Computed values

crystal & symmetry & system & method & result \\
\hline
AlSb & F-43m & recoiling Sb atom, bonded to 4 Al, 144-atom cell at 0 K, kicked about 3° off [111], 68° from pointing at a bonded neighbour, on a line that passes 2.3 Å from the Al atom 4.6 Å ahead, one trajectory after a recoil of 13.1 eV & r²SCAN molecular dynamics & distance between the recoiling atom and its original site 7.68 fs into the recoil 0.35 Å; distance between the recoiling atom and its original site 10.18 fs into the recoil 0.46 Å; distance between the recoiling atom and its original site 15.28 fs into the recoil 0.68 Å; distance between the recoiling atom and its original site 23.14 fs into the recoil 1.02 Å; distance between the recoiling atom and its original site 34.1 fs into the recoil 1.47 Å; distance between the recoiling atom and its original site 52.11 fs into the recoil 2.13 Å \\
Al1 N1 & #186 & aluminum recoil atom, wurtzite structure, bonded to 4 N, 192-atom cell at 0 K, kicked along [-0.52 1 -0.48 0.13], 41° from pointing at a bonded neighbour, on a line that passes 0.4 Å from the Al atom 3.1 Å ahead, one trajectory after a recoil of 61.6 eV & r²SCAN molecular dynamics & distance between the recoiling atom and its original site 36.14 fs into the recoil 3.30 Å; distance between the recoiling atom and its original site 54.12 fs into the recoil 3.47 Å; distance between the recoiling atom and its original site 80.07 fs into the recoil 3.66 Å; distance between the recoiling atom and its original site 121.36 fs into the recoil 3.88 Å; distance between the recoiling atom and its original site 182.47 fs into the recoil 3.72 Å; distance between the recoiling atom and its original site 271.26 fs into the recoil 4.21 Å \\
WSe2 & - & recoiling W atom, 2H polytype, bonded to 6 Se, 150-atom cell at 0 K, at r2SCAN+rVV10's lattice, kicked along [-1 0.5 0.5 0.29], 24° from pointing at a bonded neighbour, on a line that passes 1.0 Å from the Se atom 2.3 Å ahead, one trajectory after a recoil of 35.7 eV & r²SCAN molecular dynamics & distance between the recoiling atom and its original site 8.6 fs into the recoil 0.52 Å; distance between the recoiling atom and its original site 12.52 fs into the recoil 0.74 Å; distance between the recoiling atom and its original site 19.11 fs into the recoil 1.07 Å; distance between the recoiling atom and its original site 28.5 fs into the recoil 1.43 Å; distance between the recoiling atom and its original site 41.65 fs into the recoil 1.87 Å; distance between the recoiling atom and its original site 63.11 fs into the recoil 2.46 Å \\
Sb2 Te3 & - & tellurium recoil atom, tetradymite structure, bonded to 3 Sb, 140-atom cell at 0 K, at r2SCAN+rVV10's lattice, kicked about 3° off [0001], 53° from pointing at a bonded neighbour, on a line that passes 2.3 Å from the Te atom 3.8 Å ahead, one trajectory after a recoil of 11.9 eV & r²SCAN molecular dynamics & distance between the recoiling atom and its original site 884.1 fs into the recoil 0.74 Å; distance between the recoiling atom and its original site 1319.1 fs into the recoil 0.30 Å \\
Al1 As1 & #216 & arsenic recoil atom, bonded to 4 Al, 144-atom cell at 0 K, kicked along [0.32 -0.48 1], 26° from pointing at a bonded neighbour, on a line that passes 1.1 Å from the Al atom 2.2 Å ahead, one trajectory after a recoil of 18.8 eV & r²SCAN molecular dynamics & distance between the recoiling atom and its original site 676.29 fs into the recoil 0.96 Å; distance between the recoiling atom and its original site 1012.3 fs into the recoil 0.37 Å \\
SiO2 & - & recoiling O atom, α-quartz structure, bonded to 2 Si, 180-atom cell at 0 K, kicked about 3° off [10-10], 28° from pointing at a bonded neighbour, on a line that passes 0.8 Å from the Si atom 1.4 Å ahead, one trajectory after a recoil of 35.7 eV & r²SCAN molecular dynamics & distance between the recoiling atom and its original site 27.77 fs into the recoil 2.93 Å; distance between the recoiling atom and its original site 41.25 fs into the recoil 3.33 Å; distance between the recoiling atom and its original site 63.06 fs into the recoil 3.36 Å; distance between the recoiling atom and its original site 94.01 fs into the recoil 3.04 Å; distance between the recoiling atom and its original site 140.12 fs into the recoil 2.63 Å; distance between the recoiling atom and its original site 208.23 fs into the recoil 2.19 Å \\
S2 W1 & - & sulfur recoil atom, 2H polytype, bonded to 3 W, 150-atom cell at 0 K, at r2SCAN+rVV10's lattice, kicked along [0.7 0.3 -1 0.48], 31° from pointing at a bonded neighbour, on a line that passes 0.8 Å from the S atom 4.4 Å ahead, one trajectory after a recoil of 56.3 eV & r²SCAN molecular dynamics & distance between the recoiling atom and its original site 3.71 fs into the recoil 0.67 Å; distance between the recoiling atom and its original site 5.7 fs into the recoil 1.01 Å; distance between the recoiling atom and its original site 7.94 fs into the recoil 1.33 Å; distance between the recoiling atom and its original site 12.21 fs into the recoil 1.85 Å; distance between the recoiling atom and its original site 17.41 fs into the recoil 2.47 Å; distance between the recoiling atom and its original site 26.64 fs into the recoil 3.43 Å \\
Mg1 O1 & #225 & oxygen recoil atom, bonded to 6 Mg, 184-atom cell at 0 K, kicked along [0.63 1 -0.58], 40° from pointing at a bonded neighbour, on a line that passes 0.9 Å from the Mg atom 3.5 Å ahead, one trajectory after a recoil of 81 eV & r²SCAN molecular dynamics & distance between the recoiling atom and its original site 312.9 fs into the recoil 4.68 Å \\
Mo1 S2 & - & sulfur recoil atom, 2H polytype, bonded to 3 Mo, 150-atom cell at 0 K, at r2SCAN+rVV10's lattice, kicked along [-0.11 -0.89 1 -0.55], 104° from pointing at a bonded neighbour, on a line that passes 1.1 Å from the S atom 4.7 Å ahead, one trajectory after a recoil of 14.3 eV & r²SCAN molecular dynamics & distance between the recoiling atom and its original site 3.65 fs into the recoil 0.34 Å; distance between the recoiling atom and its original site 6.15 fs into the recoil 0.56 Å; distance between the recoiling atom and its original site 8.73 fs into the recoil 0.78 Å; distance between the recoiling atom and its original site 12.81 fs into the recoil 1.12 Å; distance between the recoiling atom and its original site 18.71 fs into the recoil 1.56 Å; distance between the recoiling atom and its original site 26.84 fs into the recoil 2.12 Å \\